Task: estimate the GGA-PBE result for LaYSc<sub>2</sub>O<sub>6</sub> (space group #123).
Answer: formation energy per atom -3.19 eV atom⁻¹